First-principles data

Q: What does HSE06 give for C on O's site with added H near the interface of amorphous Al2O3 on amorphous InGaZnO4 (0.1 Å into the amorphous InGaZnO4 from interface 2) (remark: one site in one model; the passivant doesn't stay bonded at the defect; its depth differs with its charge; not checked against measurements)?
A: The binding energy (positive if bound) relative to a free H atom (charge +1 before and after) is 3.58 eV.

Task: estimate the r2SCAN result for C on Si's site with added H near the interface of nitrided SiO2 on 4H-SiC(11-20) (0.9 Å into the 4H-SiC from interface 1) (remark: one site in one model; the passivant doesn't stay bonded at the defect; not checked against measurements).
Answer: binding energy (positive if bound) relative to a free H atom (charge +1 before and after) 4.75 eV, binding energy (positive if bound) relative to a free H atom (charge 0 before and after) 2.78 eV, binding energy (positive if bound) relative to a free H atom (Fermi level at the VBM of 4H-SiC) 4.54 eV and binding energy (positive if bound) relative to a free H atom (Fermi level at mid-gap of 4H-SiC) 3.24 eV

Task: estimate the HSE06 result for the P_Si–H complex near the Si(001)/Si4O5N2 interface (1.0 Å into the Si from interface 1) (remark: one site in one model; not checked against measurements).
Answer: binding energy (positive if bound) relative to a free H atom (charge +1 before and after) 1.70 eV, binding energy (positive if bound) relative to a free H atom (charge 0 before and after) 3.03 eV, binding energy (positive if bound) relative to a free H atom (Fermi level at the VBM of Si) 2.05 eV, binding energy (positive if bound) relative to a free H atom (Fermi level at mid-gap of Si) 2.41 eV and binding energy (positive if bound) relative to a free H atom (Fermi level at the CBM of Si) 2.97 eV

Q: What does HISS give for an O vacancy with added H near the interface of monoclinic HfO2(001) on amorphous SiO2 (1.5 Å into the monoclinic HfO2 from interface 1) (remark: one site in one model; the defect moves or rebonds away from this site; its rebonding leaves an atom further out short of a bond; not checked against measurements)?
A: The binding energy (positive if bound) relative to a free H atom (charge 0 before and after) is 2.19 eV.

Q: What does HISS give for an N dangling bond (backed by two Si) with added H near the interface of SiO2 on Si3N4 (model 2) (2.9 Å into the amorphous Si3N4 from interface 2) (remark: one site in one model; a lower structure may be missing; not checked against measurements)?
A: The binding energy (positive if bound) relative to a free H atom (charge 0 before and after) is 5.22 eV, the binding energy (positive if bound) relative to a free H atom (Fermi level at the VBM of amorphous Si3N4) is 5.22 eV, the binding energy (positive if bound) relative to a free H atom (Fermi level at mid-gap of amorphous Si3N4) is 4.25 eV and the binding energy (positive if bound) relative to a free H atom (Fermi level at the CBM of amorphous Si3N4) is 1.61 eV.